Relaxed structures from a DFT study of Ge on Ga's site at the As core of the Lomer edge dislocation in GaAs (F-43m)

They can include metastable forms and reference structures, such as a clean host or a free molecule. Learned potentials proposed many of the starting structures, and made any amorphous part.

The defect in the dipole's cell (As280Ga279Ge, net moment 1 μB), relaxed in r2SCAN:
560
Lattice="19.9079 -20.1493 -2.0116 19.9108 20.1493 1.9971 0 0 16.0337" pbc="T T T"
Ga 19.96 -18.001 -0.008
As 22.051 -16.564 -0.009
As 18.085 -16.506 -0.008
Ga 20.439 -12.25 -0.008
Ga 24.43 -12.285 -0.01
Ga 16.542 -12.147 -0.006
Ga 12.629 -11.985 -0.005
As 26.508 -10.885 -0.012
As 18.529 -10.758 -0.007
As 22.451 -10.813 -0.01
As 10.614 -10.68 -0.004
As 14.635 -10.684 -0.006
Ga 8.634 -6.68 -0.004
Ga 12.595 -6.679 -0.006
Ga 16.492 -6.57 -0.007
Ga 20.358 -6.481 -0.009
Ga 24.366 -6.474 -0.012
Ga 28.449 -6.385 -0.004
Ga 32.6 -6.385 -0.005
As 10.614 -5.364 -0.005
As 6.73 -5.227 -0.003
As 14.499 -5.228 -0.007
As 18.346 -5.041 -0.008
As 22.305 -5.03 -0.008
As 26.336 -4.975 -0.006
As 34.712 -4.976 -0.009
As 30.524 -4.88 0.005
Ga 9.399 -1.239 -0.002
Ga 11.832 -1.241 -0.009
Ga 5.561 -0.823 -0.003
Ga 15.667 -0.823 -0.007
Ga 1.556 -0.742 -0.003
Ga 19.673 -0.742 -0.01
Ga 23.698 -0.696 -0.013
Ga 37.35 -0.695 -0.018
Ga 27.752 -0.604 -0.014
Ga 33.298 -0.603 -0.017
As 19.573 -19.401 1.999
Ga 18.296 -15.093 1.998
Ga 22.26 -15.141 1.996
As 20.331 -13.672 1.997
As 24.347 -13.737 1.995
As 16.474 -13.524 1.998
Ga 18.526 -9.365 1.997
Ga 22.449 -9.369 1.995
Ga 26.491 -9.399 1.994
Ga 10.614 -9.338 2
Ga 14.623 -9.338 1.998
As 8.607 -8.021 2.001
As 12.622 -8.021 1.999
As 16.574 -7.938 1.998
As 20.464 -7.903 1.996
As 24.457 -7.931 1.994
As 28.504 -7.885 1.993
Ga 10.614 -4.034 2
Ga 6.853 -3.869 2.002
Ga 14.378 -3.87 1.998
Ga 18.138 -3.63 1.997
Ga 22.083 -3.601 1.995
Ga 26.122 -3.518 1.994
Ga 34.926 -3.519 1.992
Ge 30.523 -3.274 1.993
As 8.794 -2.512 2.003
As 12.436 -2.515 1.998
As 5.134 -2.214 2.002
As 16.095 -2.213 1.998
As 20.017 -2.146 1.997
As 23.99 -2.112 1.996
As 37.057 -2.112 1.99
As 28.054 -1.993 1.994
As 32.995 -1.992 1.991
Ga 8.186 1.911 2.002
Ga 13.044 1.911 1.998
Ga 4.061 2.099 2.003
Ga 17.17 2.099 1.997
Ga 21.179 2.148 1.996
Ga 25.111 2.215 1.996
Ga 35.94 2.216 1.99
Ga 28.792 2.67 1.994
Ga 32.257 2.668 1.992
As 10.615 3.109 2
As 6.244 3.469 2.002
As 14.986 3.468 1.998
As 19.088 3.585 1.997
As 23.054 3.642 1.996
As 26.769 3.925 1.994
As 34.279 3.924 1.991
As 30.525 4.268 1.993
Ga 8.599 7.719 2.001
Ga 12.633 7.719 1.999
Ga 16.71 7.864 1.998
Ga 20.701 7.898 1.997
Ga 24.597 8.002 1.995
Ga 28.511 8.163 1.994
As 10.616 9.244 1.999
As 14.631 9.264 1.998
As 18.688 9.335 1.998
As 22.611 9.391 1.995
As 26.504 9.465 1.995
Ga 24.649 13.58 1.995
Ga 16.775 13.675 1.996
Ga 20.781 13.668 1.996
As 18.835 15.119 1.998
As 22.793 15.108 1.996
Ga 19.958 -18.002 4.004
As 22.05 -16.564 4.001
As 18.085 -16.506 4.005
Ga 20.439 -12.25 4.001
Ga 24.43 -12.285 4
Ga 16.542 -12.147 4.002
Ga 12.629 -11.985 4.003
As 26.508 -10.885 4
As 18.528 -10.758 4.002
As 22.451 -10.813 4
As 10.614 -10.679 4.004
As 14.635 -10.684 4.003
Ga 8.634 -6.68 4.005
Ga 12.595 -6.679 4.004
Ga 16.492 -6.57 4.003
Ga 20.358 -6.481 4.001
Ga 24.366 -6.473 4.001
Ga 28.449 -6.385 3.99
Ga 32.6 -6.385 3.99
As 10.614 -5.364 4.005
As 6.73 -5.227 4.007
As 14.499 -5.228 4.003
As 18.346 -5.04 4.001
As 22.305 -5.03 3.999
As 26.336 -4.975 3.994
As 34.712 -4.976 3.992
As 30.524 -4.88 3.98
Ga 9.399 -1.239 4.009
Ga 11.832 -1.241 4.002
Ga 5.561 -0.823 4.007
Ga 15.668 -0.823 4.004
Ga 1.556 -0.742 4.01
Ga 19.673 -0.742 4.003
Ga 23.698 -0.696 4.004
Ga 37.351 -0.695 3.999
Ga 27.752 -0.603 4.002
Ga 33.298 -0.603 4
As 7.754 0.531 4.007
As 13.475 0.53 4.002
As 3.688 0.696 4.008
As 17.542 0.696 4.002
As 21.565 0.748 4.002
As 25.581 0.833 4.007
As 35.469 0.835 4.002
As 29.277 1.323 3.993
As 31.773 1.323 3.993
Ga 10.615 4.635 4.005
Ga 6.404 4.911 4.007
Ga 14.827 4.91 4.003
Ga 18.879 5.008 4.002
Ga 22.844 5.055 4.002
Ga 26.679 5.298 3.998
Ga 34.371 5.298 3.996
Ga 30.525 5.569 3.996
As 8.582 6.215 4.005
As 12.649 6.215 4.004
As 16.792 6.412 4.003
As 20.808 6.477 4.002
As 24.665 6.625 3.999
As 28.516 6.829 3.998
As 32.534 6.83 3.996
Ga 10.616 10.744 4.005
Ga 14.649 10.75 4.003
Ga 18.691 10.779 4.002
Ga 22.615 10.784 4
Ga 26.516 10.81 3.999
As 16.684 12.217 4.003
As 20.675 12.246 4.001
As 24.566 12.212 3.999
As 12.636 12.265 4.004
Ga 19.057 16.549 4.002
Ga 23.002 16.519 4.001
As 21.123 18.003 4.001
As 19.559 -19.405 6.005
Ga 18.295 -15.094 6.009
Ga 22.26 -15.141 6.006
As 20.331 -13.672 6.006
As 24.347 -13.737 6.004
As 16.474 -13.524 6.007
Ga 18.525 -9.365 6.006
Ga 22.45 -9.369 6.005
Ga 26.496 -9.394 6.004
Ga 30.524 -9.398 6
Ga 10.614 -9.338 6.009
Ga 14.623 -9.338 6.007
As 8.606 -8.021 6.01
As 12.621 -8.021 6.008
As 16.574 -7.938 6.007
As 20.464 -7.904 6.006
As 24.457 -7.932 6.005
As 28.506 -7.874 6.001
Ga 10.614 -4.032 6.009
Ga 6.847 -3.866 6.011
Ga 14.384 -3.867 6.007
Ga 18.153 -3.628 6.005
Ga 22.12 -3.598 6.003
Ga 26.211 -3.521 6
Ga 34.839 -3.521 5.998
Ga 30.525 -3.356 5.979
As 8.792 -2.513 6.012
As 12.439 -2.516 6.006
As 5.124 -2.216 6.011
As 16.105 -2.215 6.006
As 20.04 -2.149 6.005
As 24.047 -2.118 6.003
As 37.001 -2.118 5.998
As 28.208 -2.02 5.991
As 32.841 -2.021 5.989
Ga 8.185 1.91 6.012
Ga 13.044 1.911 6.007
Ga 4.059 2.099 6.013
Ga 17.171 2.099 6.006
Ga 21.181 2.147 6.007
Ga 25.111 2.214 6.012
Ga 35.94 2.215 6.006
Ga 28.792 2.669 5.994
Ga 32.259 2.669 5.993
As 10.615 3.109 6.009
As 6.244 3.469 6.011
As 14.986 3.468 6.007
As 19.089 3.585 6.007
As 23.054 3.642 6.009
As 26.769 3.925 6.002
As 34.281 3.925 6
As 30.525 4.267 5.999
Ga 8.599 7.719 6.01
Ga 12.633 7.719 6.009
Ga 16.71 7.864 6.008
Ga 20.701 7.898 6.006
Ga 24.597 8.002 6.004
Ga 28.511 8.163 6.002
As 10.616 9.244 6.01
As 14.632 9.264 6.009
As 18.689 9.335 6.007
As 22.611 9.391 6.004
As 26.504 9.465 6.003
Ga 24.649 13.58 6.004
Ga 16.775 13.675 6.009
Ga 20.782 13.668 6.007
As 18.835 15.119 6.005
As 22.793 15.108 6.005
Ga 19.952 -18.004 8.009
As 22.046 -16.566 8.008
As 18.075 -16.514 8.009
Ga 24.431 -12.283 8.008
Ga 20.44 -12.249 8.009
Ga 16.541 -12.147 8.011
Ga 12.628 -11.986 8.012
As 26.51 -10.883 8.008
As 18.528 -10.759 8.011
As 22.452 -10.813 8.009
As 10.614 -10.679 8.013
As 14.634 -10.684 8.011
Ga 8.633 -6.679 8.014
Ga 12.596 -6.678 8.012
Ga 16.494 -6.568 8.011
Ga 20.363 -6.479 8.009
Ga 24.373 -6.469 8.007
Ga 28.466 -6.373 8.004
Ga 32.583 -6.374 8.003
As 10.614 -5.364 8.013
As 6.728 -5.227 8.015
As 14.501 -5.228 8.011
As 18.35 -5.04 8.009
As 22.312 -5.029 8.008
As 26.351 -4.975 8.005
As 34.697 -4.975 8.003
As 30.524 -4.848 7.995
Ga 9.398 -1.239 8.018
Ga 11.832 -1.24 8.008
Ga 5.555 -0.824 8.015
Ga 15.673 -0.823 8.011
Ga 1.544 -0.744 8.016
Ga 19.685 -0.744 8.01
Ga 23.721 -0.7 8.008
Ga 37.328 -0.699 8.003
Ga 27.814 -0.625 8.003
Ga 33.235 -0.625 8.001
As 7.751 0.529 8.015
As 13.478 0.529 8.011
As 3.68 0.694 8.016
As 17.549 0.694 8.009
As 21.579 0.744 8.009
As 25.616 0.816 8.007
As 35.434 0.816 8.001
As 29.281 1.336 8.004
As 31.77 1.338 8.003
Ga 10.616 4.635 8.014
Ga 6.404 4.911 8.016
Ga 14.828 4.911 8.012
Ga 18.88 5.008 8.011
Ga 22.845 5.055 8.012
Ga 26.68 5.298 8.006
Ga 34.37 5.299 8.003
Ga 30.525 5.567 8.004
As 8.581 6.216 8.014
As 12.649 6.215 8.013
As 16.792 6.412 8.012
As 20.809 6.477 8.011
As 24.665 6.625 8.008
As 28.517 6.829 8.006
As 32.533 6.83 8.004
Ga 14.645 10.755 8.013
Ga 18.69 10.78 8.012
Ga 22.615 10.784 8.009
Ga 26.517 10.81 8.008
As 16.683 12.217 8.013
As 20.675 12.245 8.01
As 24.566 12.212 8.008
As 12.634 12.275 8.012
Ga 22.987 16.521 8.009
Ga 19.02 16.551 8.01
As 21.1 18 8.009
As 19.559 -19.405 10.014
Ga 18.295 -15.094 10.01
Ga 22.26 -15.142 10.011
As 20.331 -13.673 10.011
As 24.347 -13.737 10.011
As 16.474 -13.525 10.015
Ga 18.527 -9.364 10.014
Ga 22.452 -9.367 10.012
Ga 26.499 -9.39 10.011
Ga 30.524 -9.397 10.01
Ga 10.614 -9.337 10.017
Ga 14.624 -9.338 10.015
As 8.606 -8.021 10.018
As 12.622 -8.02 10.016
As 16.575 -7.937 10.015
As 20.466 -7.902 10.013
As 24.461 -7.929 10.011
As 28.511 -7.87 10.01
Ga 10.614 -4.032 10.017
Ga 6.845 -3.866 10.019
Ga 14.384 -3.866 10.015
Ga 18.156 -3.627 10.014
Ga 22.125 -3.598 10.012
Ga 26.216 -3.521 10.011
Ga 34.833 -3.521 10.009
Ga 30.525 -3.36 10.01
As 8.791 -2.514 10.02
As 12.438 -2.515 10.014
As 5.122 -2.216 10.019
As 16.107 -2.215 10.015
As 20.043 -2.15 10.013
As 24.053 -2.119 10.012
As 36.996 -2.119 10.007
As 28.218 -2.025 10.011
As 32.831 -2.025 10.009
Ga 8.183 1.91 10.019
Ga 13.046 1.91 10.015
Ga 4.056 2.098 10.02
Ga 17.175 2.098 10.014
Ga 21.187 2.145 10.013
Ga 25.125 2.202 10.013
Ga 35.925 2.202 10.007
Ga 28.792 2.672 10.01
Ga 32.259 2.673 10.009
As 10.615 3.108 10.017
As 6.241 3.468 10.019
As 14.988 3.467 10.015
As 19.093 3.583 10.014
As 23.064 3.635 10.013
As 26.769 3.926 10.011
As 34.281 3.926 10.008
As 30.525 4.269 10.01
Ga 8.6 7.721 10.018
Ga 12.632 7.721 10.017
Ga 16.709 7.865 10.016
Ga 20.7 7.9 10.014
Ga 24.598 8.002 10.012
Ga 28.512 8.163 10.011
As 10.616 9.248 10.017
As 14.63 9.266 10.017
As 18.688 9.336 10.016
As 22.612 9.391 10.013
As 26.505 9.465 10.012
Ga 24.646 13.581 10.012
Ga 16.768 13.68 10.016
Ga 20.777 13.67 10.014
As 18.828 15.12 10.014
As 22.789 15.109 10.013
Ga 19.958 -18.002 12.015
As 22.05 -16.565 12.015
As 18.085 -16.506 12.014
Ga 20.439 -12.251 12.016
Ga 24.431 -12.284 12.014
Ga 16.542 -12.147 12.018
Ga 12.629 -11.986 12.02
As 26.509 -10.883 12.013
As 18.528 -10.759 12.018
As 22.451 -10.814 12.015
As 10.614 -10.68 12.021
As 14.635 -10.684 12.019
Ga 8.633 -6.679 12.022
Ga 12.596 -6.678 12.02
Ga 16.494 -6.568 12.018
Ga 20.363 -6.479 12.017
Ga 24.373 -6.469 12.015
Ga 28.466 -6.374 12.017
Ga 32.583 -6.374 12.016
As 10.614 -5.364 12.021
As 6.728 -5.227 12.023
As 14.501 -5.228 12.019
As 18.35 -5.04 12.018
As 22.312 -5.029 12.017
As 26.351 -4.975 12.016
As 34.698 -4.975 12.014
As 30.524 -4.848 12.025
Ga 9.398 -1.239 12.024
Ga 11.832 -1.24 12.017
Ga 5.555 -0.824 12.023
Ga 15.673 -0.823 12.019
Ga 1.544 -0.744 12.024
Ga 19.685 -0.744 12.017
Ga 23.721 -0.7 12.016
Ga 37.328 -0.699 12.011
Ga 27.814 -0.625 12.018
Ga 33.235 -0.625 12.016
As 7.751 0.529 12.023
As 13.478 0.529 12.019
As 3.68 0.694 12.024
As 17.549 0.694 12.018
As 21.579 0.744 12.017
As 25.616 0.815 12.018
As 35.434 0.817 12.012
As 29.281 1.337 12.016
As 31.769 1.338 12.015
Ga 10.615 4.635 12.021
Ga 6.404 4.911 12.023
Ga 14.827 4.911 12.019
Ga 18.88 5.007 12.017
Ga 22.845 5.054 12.014
Ga 26.68 5.298 12.016
Ga 34.37 5.298 12.014
Ga 30.525 5.567 12.016
As 8.582 6.216 12.021
As 12.649 6.216 12.02
As 16.792 6.411 12.019
As 20.809 6.476 12.016
As 24.665 6.624 12.016
As 28.517 6.829 12.015
As 32.533 6.829 12.013
Ga 14.641 10.758 12.02
Ga 18.688 10.781 12.019
Ga 22.613 10.785 12.017
Ga 26.516 10.811 12.016
As 16.679 12.22 12.02
As 20.673 12.246 12.018
As 24.565 12.212 12.016
As 12.63 12.279 12.021
Ga 22.984 16.522 12.017
Ga 19.015 16.552 12.019
As 21.097 18 12.018
As 19.573 -19.401 14.02
Ga 18.296 -15.093 14.02
Ga 22.261 -15.141 14.02
As 20.332 -13.672 14.02
As 24.348 -13.737 14.019
As 16.474 -13.524 14.023
Ga 18.526 -9.366 14.022
Ga 22.449 -9.37 14.019
Ga 26.496 -9.395 14.018
Ga 30.524 -9.398 14.019
Ga 10.614 -9.338 14.025
Ga 14.623 -9.339 14.023
As 8.607 -8.021 14.026
As 12.622 -8.021 14.024
As 16.574 -7.938 14.022
As 20.464 -7.904 14.02
As 24.457 -7.932 14.018
As 28.506 -7.875 14.019
Ga 10.614 -4.032 14.025
Ga 6.846 -3.866 14.026
Ga 14.384 -3.867 14.023
Ga 18.153 -3.628 14.022
Ga 22.121 -3.598 14.021
Ga 26.211 -3.521 14.021
Ga 34.839 -3.521 14.019
Ga 30.525 -3.355 14.04
As 8.791 -2.513 14.027
As 12.438 -2.515 14.022
As 5.124 -2.215 14.027
As 16.105 -2.215 14.023
As 20.04 -2.149 14.022
As 24.047 -2.119 14.022
As 37.001 -2.118 14.016
As 28.208 -2.021 14.03
As 32.841 -2.021 14.028
Ga 8.186 1.91 14.026
Ga 13.044 1.91 14.022
Ga 4.06 2.099 14.027
Ga 17.171 2.099 14.021
Ga 21.181 2.147 14.019
Ga 25.111 2.214 14.013
Ga 35.94 2.215 14.007
Ga 28.791 2.669 14.026
Ga 32.258 2.669 14.025
As 10.615 3.109 14.025
As 6.244 3.469 14.026
As 14.986 3.468 14.023
As 19.089 3.584 14.021
As 23.054 3.642 14.018
As 26.769 3.925 14.019
As 34.28 3.924 14.017
As 30.525 4.267 14.021
Ga 8.6 7.721 14.025
Ga 12.632 7.721 14.024
Ga 16.709 7.865 14.022
Ga 20.701 7.898 14.021
Ga 24.597 8.002 14.02
Ga 28.511 8.163 14.019
As 10.616 9.247 14.025
As 14.63 9.266 14.023
As 18.688 9.335 14.022
As 22.611 9.391 14.02
As 26.504 9.465 14.019
Ga 24.646 13.581 14.02
Ga 16.768 13.68 14.024
Ga 20.777 13.67 14.022
As 18.828 15.12 14.023
As 22.789 15.109 14.021
As 7.754 0.531 16.031
As 13.475 0.53 16.027
As 3.688 0.696 16.032
As 17.542 0.696 16.025
As 21.565 0.748 16.024
As 25.581 0.833 16.018
As 35.469 0.835 16.012
As 29.276 1.324 16.027
As 31.772 1.322 16.026
Ga 10.616 4.635 16.029
Ga 6.404 4.911 16.031
Ga 14.827 4.91 16.027
Ga 18.879 5.008 16.026
Ga 22.844 5.055 16.024
Ga 26.679 5.298 16.023
Ga 34.371 5.298 16.021
Ga 30.525 5.568 16.023
As 8.582 6.216 16.029
As 12.649 6.215 16.028
As 16.791 6.412 16.027
As 20.808 6.477 16.025
As 24.665 6.625 16.024
As 28.516 6.829 16.023
As 32.534 6.83 16.021
Ga 14.645 10.754 16.027
Ga 18.691 10.779 16.026
Ga 22.614 10.784 16.024
Ga 26.516 10.81 16.024
As 16.683 12.217 16.026
As 20.675 12.245 16.025
As 24.566 12.212 16.024
As 12.634 12.275 16.03
Ga 22.987 16.521 16.026
Ga 19.02 16.551 16.028
As 21.1 18 16.026
